First-principles data

α-quartz germania, palladium interstitial defect | DD-RSH-CAM (remark: a lower state may be missing; less sure for a partly filled d or f shell; a charge may not be stable; the host's gap may be too wide; this method missed its lab check) | (0/+) donor level above the valence band 6.59 eV | donor ionization energy (0/+) 1.79 eV | acceptor ionization energy (−/0) 6.75 eV | (−/0) acceptor level below the conduction band 1.63 eV
bixbyite-phase Y2O3(111) after hydroxylation, with 3.1 OH/nm² in bridging positions, O atom (in C5H7O2; bonded to C, and to 2 Y of the surface) of reacted acetylacetone (enol) (split into C5H7O2 (on Y) and H (on O)), adsorption density 0.52 nm⁻² | r²SCAN on r²SCAN+rVV10 geometries (remark: other products may be lower) | Q_Bader of O (ground state) -1.27 e | net Bader charge of the core-ionized oxygen atom, core-hole charge included -0.75 e | number of electrons gained by the adsorbate on core-hole formation from Bader analysis, which overestimates the charge transfer 0.14
a shorted capacitor of polar (Pca21) Hf0.5Zr0.5O2 (001) between RuAl(110) electrodes, 8 cation planes thick, ordered alloy, CsCl-type RuAl strained to fit the film, abrupt single-domain model, polarization counted from cubic fluorite, with 1 O added for each outermost cation at its top interface, polarized away from the top interface, at the interface that the polarization points toward | r²SCAN+rVV10 (remark: not checked against measurements; an electrode reconstructed; the film reconstructed here) | N_contacts/A for Zr(film)–Ru(electrode) 7.6 per nm² | shortest distance from a film zirconium atom to an electrode ruthenium atom 2.47 angstrom | interatomic distance averaged over Zr(film)···Ru(electrode) contacts 3.02 angstrom | N_contacts/A for Hf(film)–Ru(electrode) 7.6 per nm² | shortest distance from a film hafnium atom to an electrode ruthenium atom 2.58 angstrom | interatomic distance averaged over Hf(film)···Ru(electrode) contacts 3.12 angstrom
an interstitial O2 molecule in amorphous Ga-Zn oxide (Ga:Zn = 2:1), Fermi level at the conduction band minimum, against O2 gas | HISS (remark: a learned potential made the glass; not checked against measurements, and a related check on crystals missed; without dispersion) | standard deviation of the defect formation energy over void-adjacent sites (q = 0) 0.39 eV | standard deviation of the defect formation energy over void-adjacent sites (q = -1) 0.30 eV | standard deviation of the defect formation energy over void-adjacent sites (q = -2) 0.47 eV